Calculated properties

With DFT (PBEsol), we obtain for AuLiS2 (C2/m, #12) a cell length b of 3.557 Å, a unit cell dimension c of 6.365 Å and a conventional-cell β of 119.6 °.

Calculations on the (11-20) facet of VTi3C2Sb2 (P3m1, #156) (8.0 Å thick layer) with DFT-LDA (remark: doubtful: it includes the strain energy of another functional's geometry) yield a surface energy γ of 2.1 J m⁻².

Calculations on tin at the antimony position (Sn_Sb) (site 2 of 2) in ordered In0.75Ga0.25P0.5Sb0.5 (P1, #1) (sublattice concentration 1/8) with r2SCAN meta-GGA yield a ΔE_sub of 0.8 eV.

Calculations on Zr2ThO6 (C2/m, #12) with r2SCAN meta-GGA yield a highest Γ-point phonon frequency of the simulation cell of 718.8 cm⁻¹.

With DFT (PBEsol), we obtain for zirconium at the niobium position (Zr_Nb) (next to 8 Nb) in Mo7Nb9 (Pm-3m, #221) (sublattice concentration 1/18) a D(E) averaged from about 0.4 eV below to about 0.4 eV above E_F of 0.798 states/eV per atom.

Calculations on strontium at the cadmium position (Sr_Cd) in CdAs2 (I4122, #98) (sublattice concentration 1/16) with HSE06 hybrid DFT yield a ΔE_sub of -1.5 eV.

Calculations on tungsten at the zirconium position (W_Zr) (next to 4 Co and 3 Ni) in Ni3CoZr4 (Pmm2, #25) (sublattice concentration 1/16) with DFT (PBEsol) yield a ΔE_sub of 1.2 eV.

Calculations on Cr3Si-type PtTa3 with r2SCAN meta-GGA yield a longitudinal wave speed c_L in a polycrystal of 4.650 km/s, a polycrystalline transverse sound velocity of 2.458 km/s and a θ_D from elastic constants of 316.5 K.